Simulation summary

Calculations on a GaZn4Li7N6(1 1 1) slab in C222, orthorhombic with r2SCAN meta-GGA (remark: may be polar) yield a surface energy of 1.2 J/m².
Calculations on AlSi10C12P in P3, trigonal with r2SCAN meta-GGA yield a magnetic moment of 0.0 μB per atom.
With r2SCAN meta-GGA, we obtain for Na22Ge4S9 in P1, triclinic a formation energy of -1.0 eV per atom.
Calculations on Fe4N3 in I4/mmm, tetragonal with r2SCAN meta-GGA yield a density of 6.76 g/cm³, an energy above competing phases of 157 meV/atom, a cohesive energy of 4.69 eV/atom and a states at Fermi level of 0.37 per eV per atom.
With HSE06 hybrid DFT, we obtain for corundum iridium sesquioxide a calculated least direct gap of 2.80 eV, a density of 13.24 g/cm³ and an energy above competing phases of 262 meV/atom.
Calculations on a TiAl2NiO6(01-15) slab in R3, rhombohedral with r2SCAN+U yield a surface energy of 1.6 J/m².
Calculations on NdMo6As2S6 in R-3 with r2SCAN meta-GGA yield a shear modulus of 41 GPa and a Young's modulus of 105 GPa.
Calculations on NaAlGe2P4 in I-4 with r2SCAN meta-GGA yield a shear modulus of 27 GPa and a Young's modulus of 72 GPa.